Simulation summary

crystal	space group	case	functional	remark	result
SbIn3S4Te2	Cm	+1.6% uniaxial strain along [001]	HSE06	-	computed band gap 2.32 eV
ordered In0.75Al0.25P0.75As0.25	Cm	-	CHGNet 0.3.0+D3(BJ) (machine-learned potential)	-	volume 24.4 Å³/atom
MnFeSn	Pnma	-3.6% biaxial strain in the (001) plane, other dimensions held	GGA-PBEsol	doubtful	energy relative to the unstrained cell 40.53 meV/atom
AgBGeSe4	I-4	-	SCAN	doubtful: it includes the strain energy of another functional's geometry	formation energy -0.21 eV/atom
C2Br4	P2_1/c	at 2 GPa	r2SCAN+D3(BJ)	-	volume 23.0 Å³/atom
Sc5IrGa2	I4/mmm	on the lattice of Ti5IrGa2	GGA-PBEsol	-	bulk modulus 159 GPa
CoPt2	Immm	spins parallel	AM05	-	density of states within about 0.4 eV of the Fermi level 1.126 states/eV per atom; spin polarisation near the Fermi level -36.53 %; largest spin moment on one atom 2.011 μB
C2MgN2Se2	P2_1/c	-	r2SCAN+D3(BJ)	-	formation energy -0.12 eV/atom